First-principles data

| Crystal | Space group | Theory | Remark | ΔE_mix vs. Im-3m V and Im-3m Cr [meV atom⁻¹] |
|---|---|---|---|---|
| VCr intermetallic | Pm-3m | WC | doubtful: it includes the strain energy of another functional's geometry | -81.95 |